Crystal	Space group	Functional	Largest shear thickness coupling k2 [%]	Largest clamped film e31f [C/m²]	Largest harvesting figure [GPa]
Li4Be3(PO4)3Cl	P-43n, #218	DFT-r2SCAN	0.4	0.10	0.23
Li2TeO4 (lithium tellurate)	P4122, #91	DFT-r2SCAN	0.1	0.09	0.12
La3MnInS7	P63, #173	r2SCAN and HSE06	11.9	0.94	4.0
Zn3TeO6 (zinc orthotellurate)	R3, #146	DFT-r2SCAN	2.6	0.71	4.5
GaAl2P3	Cc	DFT-r2SCAN	0.0	0.05	0
Ba2MoO5	Pna21, #33	DFT-r2SCAN	9.7	1.16	5.1
MgZnS2	Pna21, #33	DFT-r2SCAN	3.4	0.38	2.1
CuGa5Te8	C2, #5	r2SCAN+rVV10 and r2SCAN	0.1	0.07	0.05
B2AsP	P-4m2, #115	DFT-r2SCAN	0.2	0.16	0.33
SrMg2Ga2N4	Cm, #8	DFT-r2SCAN	4.1	0.65	2.9
Ag3VSeS3	R3m, #160	r2SCAN+rVV10 and r2SCAN	1.9	0.13	0.3
IrAsS	Pca21	DFT-r2SCAN	0.0	0.15	0.14
CuFeP2O7	P1, #1	PBEsol+U	3.0	0.61	2.6
Ba2Ca2BiSbSe	I4mm, #107	r2SCAN+rVV10 and r2SCAN	0.0	0.03	0.01
Ta2Ru3Sn2	R3m, #160	DFT-r2SCAN	2.5	1.60	5.6
Li3NbO4 (lithium orthoniobate)	Pmn21, #31	DFT-r2SCAN	31.8	1.33	19.0
GaAs3O9	Cc	DFT-r2SCAN	1.0	0.19	0.56
Na4Ga3Ge3O12I	P-43n	DFT-r2SCAN	3.8	0.25	1.2
BaZrGe2O7	C2, #5	DFT-r2SCAN	4.6	0.81	4.3
MnFeTi2O6	P1, #1	PBEsol+U	0.6	0.35	0.6
MgCd3Te4	Amm2, #38	r2SCAN+rVV10 and r2SCAN	0.8	0.12	0.2
Lu3TaO7	C2221, #20	DFT-r2SCAN	0.3	0.37	0.7
KBi(SO4)Cl2	P212121, #19	DFT-r2SCAN	2.6	0.22	0.52
CdIn4P4S	R3m, #160	r2SCAN+rVV10 and r2SCAN	0.3	0.13	0.2